rev-vdW-DF2 predicts that the band of the symmetric Si-H stretch of SiH2 bonded to C and Si (one mode per cell) at the reacting site after the step SiH3CH3(g) → SiH2CH3* + H* (at an adatom and the nearest rest atom (bare Si and bare Si)) on clean Si(111)-2×2 with adatoms (lateral cell size 1.5 nm²) (remark: the product may have lower forms) has a vibrational frequency in the harmonic approximation of 2101 cm⁻¹.